Compound & Space group & System & Functional & Theoretical band gap E$_{g}$ [eV] & measured \\
\hline
MgY2GeO6 & R-3 & - & HISS & 7.9 & - \\
Rb$_{2}$AgAuH$_{6}$(100) & I4/mmm & 8.7-Å-thick slab & HISS & 3.8 & - \\
MnCu3Al6 & P3m1 & (11-20) surface, 8.2 Å film & DFT-PBEsol & 0.0 & - \\
Ir8Cu & I4/mmm & (100) surface, 4.0 Å film & HISS & 0.0 & - \\
La$_{3}$YSc$_{4}$Pt$_{8}$ & I4/mmm & - & DFT-PBEsol & 0.0 & - \\
Zr$_{2}$GaB & R-3m & - & HISS & 0.0 & - \\
MgZn$_{2}$SSe$_{2}$ & Imm2 & - & DFT-HSE06 & 2.8 & - \\
Cs2PaF7 & C2/c & (001) surface, 3.5 Å film & DFT-HSE06 & 6.7 & - \\
Ba$_{3}$FeTaNbO$_{9}$ & P3m1 & - & AM05 & 0.0 & - \\
NbAsO$_{5}$ & P4/n & - & HSE12+SOC & 5.7 & - \\
NaLiMn2Cl6 & R3 & - & DFT (LDA) & 1.5 & - \\
Nb(001) & Cccm & 21.6-Å-thick slab & DFT-HSE06 & 0.0 & bulk Nb (phase not stated): band gap = 0 eV (a metal, no gap) \\
Ba$_{2}$AuO$_{4}$(001) & I4/mmm & 19.3-Å-thick slab & DFT-HSE06 & 0.0 & - \\
In$_{4}$Al$_{4}$PNAs$_{6}$ & I-42m & - & GW (G0W0@HSE06) & 1.2 & - \\
β-RbCO$_{2}$(010) & - & 22.6-Å-thick slab & sX-LDA & 0.0 & - \\
Sc$_{3}$Ru$_{3}$BP$_{2}$(10-10) & P-62m & 22.6-Å-thick slab & r2SCAN+SOC & 0.0 & - \\
Fe3As & P63/mmc & (10-10) surface, 4.3 Å film & DFT-HSE06 & 0.0 & - \\
Ga2SnBi2 & I4/mmm & (101) surface, 3.7 Å film & DFT-HSE06 & 0.0 & - \\
Ti$_{2}$Ni$_{2}$CuAl$_{5}$(100) & P4/mbm & 4.3-Å-thick slab & DFT-PBEsol & 0.0 & - \\
Sc$_{3}$Rh$_{4}$Zn(10-10) & R-3m & 5.1-Å-thick slab & DFT-r2SCAN & 0.0 & - \\
Zr$_{2}$O(001) & P4$_{2}$/mnm & 8.1-Å-thick slab & DFT-HSE06 & 0.0 & - \\
HfCrN & P4/nmm & - & PBEsol+DMFT & 0.0 & - \\
HfPdAgAl(110) & F-43m & 9.1-Å-thick slab & rev-vdW-DF2 & 0.0 & - \\
Y$_{3}$GeTe$_{2}$ & Immm & - & DFT (LDA) & 0.0 & - \\